{"formula": "wurtzite AlN", "case": "Ge-O pair (Ge_Al–O_N), charge +1, spin 1/2, about Cs symmetry, nucleus: Al with 1 O at 1.83 Å and 3 N at 1.86 to 1.89 Å, 3.29 Å from the atom with the most spin, mean of 2 alike", "xc": "HSE06", "remark": "this charge is never the stable one; the isotropic part lacks core polarization", "principal ²⁷Al hyperfine value (smallest in size) [MHz]": -3.21, "principal ²⁷Al hyperfine value (middle in size) [MHz]": -5.14, "principal ²⁷Al hyperfine value (largest in size) [MHz]": -5.69}